DFT results

At the rev-vdW-DF2 on r²SCAN+rVV10 geometries level, the reaction Si-O + H2 → Si-H + H-O of one molecule with one Si-O bond in Hf2Si2O5N2 in non-crystalline form (bond length 1.61 Å, one bond selected for a low transition-state energy, attacked Si (CN: 3 O, 1 N), leaving O (CN: 1 Si, 1 Hf) at 97° to the Si–O bond) (remark: not checked against measurements; a learned potential made the glass; other bonds change too; the search is unsure in glasses with a metal) shows an energy of the molecule beside the bond before it reacts (relative to the free gas and the empty glass) of 0.52 eV.
At the rev-vdW-DF2 on r²SCAN+rVV10 geometries level, the reaction As-Se + HF → As-F + H-Se of one molecule with one As-Se bond in amorphous As2Se3 (at one 2.41 Å bond picked for a low transition state, with the attacked As bonded to 3 Se, and the leaving Se to 2 As at an angle of 89° to the bond) (remark: not checked against measurements; a learned potential made the glass) shows an energy of the molecule beside the bond before it reacts (relative to the free gas and the empty glass) of -0.43 eV.
At the r²SCAN on r²SCAN+rVV10 geometries level, the reaction Hf-O + HBr → Hf-Br + H-O of one molecule with one Hf-O bond in HfSiO4 in non-crystalline form (for a single typical 2.11 Å bond, target Hf 6-fold coordinated by O, leaving O attached to 1 Si and 2 Hf at 92° and 135° to the bond) (remark: not checked against measurements; a learned potential made the glass; the search is unsure in glasses with a metal) shows an energy of the molecule beside the bond before it reacts (relative to the free gas and the empty glass) of 1.90 eV.
According to r²SCAN on r²SCAN+rVV10 geometries, the reaction Si-C + H2S → Si-SH + H-C of one molecule with one Si-C bond in a-SiC:H (42 at.% H, Si40C44H60) (single 1.9 Å bond chosen for low E_TS, 4 C around the attacked Si and 4 Si around the leaving C, whose other bonds make 86°, 121° and 122° with this one) (remark: not checked against measurements; the glass is a bond-switching model) has an energy of the molecule beside the bond before it reacts (relative to the free gas and the empty glass) of 0.66 eV.
At the rev-vdW-DF2 on r²SCAN+rVV10 geometries level, the reaction B-O + CH3OH → B-OCH3 + H-O of one molecule with one B-O bond in borophosphosilicate glass (Si28B6P4O75, B:P:Si = 3:2:14) (attack on B with 3 O ligands, at one bond of length 1.38 Å selected for a low TS, leaving O attached to 1 B and 1 Si at 127° relative to the bond) (remark: not checked against measurements; the glass is a bond-switching model) shows an energy of the molecule beside the bond before it reacts (relative to the free gas and the empty glass) of -0.60 eV.
According to r²SCAN+rVV10, the reaction Ge-Se + HF → Ge-F + H-Se of one molecule with one Ge-Se bond in GeSe2 in non-crystalline form (one bond selected for low E_product, r = 2.4 Å, θ(Ge–Se–Ge) = 79°, nearest neighbors of attacked Ge: 4 Se, of leaving Se: 2 Ge) (remark: not checked against measurements; a learned potential made the glass) has an energy of the molecule beside the bond before it reacts (relative to the free gas and the empty glass) of -0.39 eV.